Al4P2AsSb in P-42m by PET-OMAD-S (machine-learned potential) → bulk elastic modulus 69 GPa